{"compound": "SrBa₂F₈", "space_group": "C2/m", "method": "r2SCAN", "hole effective mass along [010] [mₑ]": 2.5, "valence-band hole effective mass at an angle of 2° to c [mₑ]": 9.2}